r2SCAN+rVV10 predicts that cubic TiCuNiAl intermetallic [F4̄3m] has a R(589 nm) of 44.97 %, a refractive index at a wavelength of 589 nm of 3.349, a k at 589 nm of 2.330, a refractive index at a wavelength of 193 nm of 1.547 and a k at 193 nm of 2.262. v2-sregTM gives tetragonal In₅CP₄ [I4/m] a R(589 nm) of 41.62 %, a refractive index at a wavelength of 589 nm of 4.186, a k at 589 nm of 1.337, a refractive index at a wavelength of 193 nm of 1.464 and a k at 193 nm of 2.248. DFT-r2SCAN gives orthorhombic Sc₃RhNi₂Si₃ (scandium rhodium nickel silicide) [Amm2] a R(589 nm) of 45.66 %, a refractive index at a wavelength of 589 nm of 3.282, a k at 589 nm of 2.414, a refractive index at a wavelength of 193 nm of 1.812 and a k at 193 nm of 1.988. DFT-PBEsol predicts that orthorhombic Cu₄Zn₂SiGeS₄Te₄ [Amm2] has a R(589 nm) of 31.11 %, a refractive index at a wavelength of 589 nm of 3.341, a k at 589 nm of 0.746, a refractive index at a wavelength of 193 nm of 1.865 and a k at 193 nm of 2.211. DFT-PBEsol predicts that PdCo2AuIn6 [Pm] has a R(589 nm) of 57.27 %, a refractive index at a wavelength of 589 nm of 3.785, a k at 589 nm of 3.540, a refractive index at a wavelength of 193 nm of 0.978 and a k at 193 nm of 2.044. DFT-r2SCAN predicts that beryllium at a substitutional site (Be_C) in diamond (C) (sublattice concentration 1/54) (remark: doubtful: the moment doesn't fit the electron count, so bands are partly filled on this k-mesh) has a R(589 nm) of 4.570 %, a refractive index at a wavelength of 589 nm of 1.371, a k at 589 nm of 0.353, a refractive index at a wavelength of 193 nm of 2.739 and a k at 193 nm of 0.138. v2-sregTM predicts that orthorhombic Ti₃O₄ (titanium oxide) [Fmmm] has a R(589 nm) of 80.51 %, a refractive index at a wavelength of 589 nm of 0.590, a k at 589 nm of 3.095, a refractive index at a wavelength of 193 nm of 2.427 and a k at 193 nm of 0.708. DFT-r2SCAN gives CsCl-type PtAl (remark: doubtful) a R(589 nm) of 53.19 %, a refractive index at a wavelength of 589 nm of 1.543, a k at 589 nm of 2.592 and a refractive index at a wavelength of 193 nm of 2.233. DFT-PBEsol predicts that tetragonal SrCuCl₄ (strontium copper chloride) [I4/mcm] has a R(589 nm) of 11.71 %, a refractive index at a wavelength of 589 nm of 1.915, a k at 589 nm of 0.422, a refractive index at a wavelength of 193 nm of 2.582 and a k at 193 nm of 0.638. SCAN gives triclinic Ga₃AlIn₂Sb₃As₃ [P1] a R(589 nm) of 41.55 %, a refractive index at a wavelength of 589 nm of 4.250, a k at 589 nm of 1.234, a refractive index at a wavelength of 193 nm of 0.989 and a k at 193 nm of 2.399. DFT-PBEsol gives substitutional tin on the arsenic site (Sn_As) in Th3P4-type Th₃As₄ (sublattice concentration 1/16) a R(589 nm) of 50.12 %, a k at 589 nm of 2.425, a refractive index at a wavelength of 193 nm of 1.533 and a k at 193 nm of 2.631. mBJ gives substitutional bismuth on the silicon site (Bi_Si) (6-fold site) in hexagonal BaSi₄O₉ [P6̄c2] (sublattice concentration 1/8) a R(589 nm) of 7.132 %, a refractive index at a wavelength of 589 nm of 1.729, a k at 589 nm of 0.007, a refractive index at a wavelength of 193 nm of 1.802 and a k at 193 nm of 0.337. WC predicts that tetragonal CoNi₂Si₃ (cobalt nickel silicide) [P4/mmm] has a R(589 nm) of 52.59 %, a refractive index at a wavelength of 589 nm of 2.531, a k at 589 nm of 2.981, a refractive index at a wavelength of 193 nm of 2.823 and a k at 193 nm of 3.870. DFT-r2SCAN predicts that tetragonal La₄Cu₆ZnCdSn₈ [I4̄2m] has a R(589 nm) of 55.72 %, a refractive index at a wavelength of 589 nm of 3.312, a k at 589 nm of 3.366, a refractive index at a wavelength of 193 nm of 1.099 and a k at 193 nm of 2.233. DFT-PBEsol predicts that trigonal Ca₆Sb₅P [P31m] has a R(589 nm) of 32.63 %, a refractive index at a wavelength of 589 nm of 2.889, a k at 589 nm of 1.424, a refractive index at a wavelength of 193 nm of 1.311 and a k at 193 nm of 2.123. mBEEF predicts that trigonal W₂Si (tungsten silicide) [P3̄1m] has a R(589 nm) of 51.84 %, a refractive index at a wavelength of 589 nm of 4.692, a k at 589 nm of 2.563, a refractive index at a wavelength of 193 nm of 1.564 and a k at 193 nm of 2.763. DFT-r2SCAN predicts that bcc Ta has a R(589 nm) of 41.69 % and a refractive index at a wavelength of 193 nm of 1.315. Measurements on it find a refractive index of 2 (at 1600 nm, bulk). mTASK predicts that monoclinic Ag₂Au₃Sn intermetallic [C2] has a R(589 nm) of 75.30 %, a refractive index at a wavelength of 589 nm of 1.722, a k at 589 nm of 4.526, a refractive index at a wavelength of 193 nm of 1.278 and a k at 193 nm of 1.562. DFT-PBEsol gives triclinic Cu₂Au₃Sn intermetallic [P1] (remark: doubtful: the cells may differ in a second way, such as a distortion that only some of them made, so their differences needn't come from the stated change) a R(589 nm) of 67.46 %, a refractive index at a wavelength of 589 nm of 1.982, a k at 589 nm of 3.933, a refractive index at a wavelength of 193 nm of 1.369 and a k at 193 nm of 1.803. MVS predicts that a neutral tantalum antisite on the indium site (Ta_In) in tetragonal InTaO₄ (indium tantalum oxide) [I4₁md] (24-atom simulation cell) (remark: doubtful: the moment doesn't fit the electron count, so bands are partly filled on this k-mesh) has a R(589 nm) of 7.788 %, a refractive index at a wavelength of 589 nm of 1.765, a k at 589 nm of 0.106, a refractive index at a wavelength of 193 nm of 2.223 and a k at 193 nm of 1.306. TM gives Sc3Pd2PtSn3 [P-6] a R(589 nm) of 53.84 %, a refractive index at a wavelength of 589 nm of 3.676, a k at 589 nm of 3.161, a refractive index at a wavelength of 193 nm of 1.303 and a k at 193 nm of 2.249. DFT-PBEsol predicts that monoclinic SrMoF₆ (strontium molybdenum fluoride) [C2] has a R(589 nm) of 5.364 %, a refractive index at a wavelength of 589 nm of 1.603, a k at 589 nm of 0.000, a refractive index at a wavelength of 193 nm of 1.700 and a k at 193 nm of 0.711. DFT-r2SCAN predicts that a neutral Ta-on-Mo antisite in TaMoCN [P-3m1] (32-atom cell) has a R(589 nm) of 54.96 %, a refractive index at a wavelength of 589 nm of 3.540, a k at 589 nm of 3.290, a refractive index at a wavelength of 193 nm of 2.067 and a k at 193 nm of 1.886. DFT-r2SCAN predicts that substitutional titanium on the hafnium site (Ti_Hf) in cubic HfTaAl₄ intermetallic [F4̄3m] (sublattice concentration 1/4) has a R(589 nm) of 53.86 %, a refractive index at a wavelength of 589 nm of 4.014, a k at 589 nm of 3.108, a refractive index at a wavelength of 193 nm of 1.465 and a k at 193 nm of 2.646.